WCoSi in Amm2, +0.8% uniaxial strain along [010] / DFT (PBE) / longest Co bond length in the first coordination shell: 2.801 Å / mean strain normal to the load axis: -0.183 %
Ce2CoAgIn in Pmc2_1, -1% biaxial strain in the (100) plane / DFT (PBE) / longest Co bond length in the first coordination shell: 2.834 Å / lattice strain Δd/d$_0$ of the (100) planes: 1.218 %
CoNiCuAl$_3$ in Cmcm, at 6 GPa / r2SCAN meta-GGA / longest Co bond length in the first coordination shell: 2.908 Å / ΔV/V$_0$: -3.431 %
CoFe in Cmmm, -1% biaxial strain in the (001) plane / DFT (PBEsol) / longest Co bond length in the first coordination shell: 2.424 Å / lattice strain Δd/d$_0$ of the (001) planes: 0.717 %
Cs$_2$CoSe$_2$ in Ibam, +0.8% biaxial strain in the (100) plane / DFT (PBEsol) (remark: not the ground state) / longest Co bond length in the first coordination shell: 2.404 Å / lattice strain Δd/d$_0$ of the (100) planes: -0.646 %
NiCoB2 in P21/m, -1.5% uniaxial strain along [100] / DFT (PBEsol) / longest Co bond length in the first coordination shell: 2.140 Å / mean strain normal to the load axis: 0.503 %
La$_2$Co$_3$Cu$_3$ in Pmmm / DFT-LDA / longest Co bond length in the first coordination shell: 2.950 Å
CoNi$_3$Si$_8$ in Pmmm, +2% biaxial strain in the (001) plane / DFT (PBE) / longest Co bond length in the first coordination shell: 2.365 Å / lattice strain Δd/d$_0$ of the (001) planes: -1.440 %